DFT results

Calculations on a chlorine atom occupying a carbon lattice site adjacent to a nitrogen atom occupying a carbon lattice site in 4H-SiC (4H polytype, charge +1, spin 1/2, on the hexagonal site of C and the hexagonal site of C, about C1 symmetry, nucleus: C with 4 Si at 1.83 to 1.90 Å, 1.83 Å from the atom with the most spin) with DD-PBE0 on HSE06 geometries yield an A_iso(¹³C) of 25.9 MHz, an axial component b of the carbon-13 hyperfine tensor (A∥ = a + 2b) of 2.08 MHz and a Voronoi spin population of the atom of 0.029 electrons.

With PBEsol on HSE06 geometries, we obtain for Mo on C's site in C (Fd-3m) (charge 0, spin 1, about Td symmetry, nucleus: C with 3 C at 1.50 Å and 1 Mo at 1.86 Å, 1.86 Å from the atom with the most spin, mean of 4 alike) an A_iso(¹³C) of -10.4 MHz, an axial component b of the carbon-13 hyperfine tensor (A∥ = a + 2b) of 0.33 MHz and a Voronoi spin population of the atom of 0.042 electrons.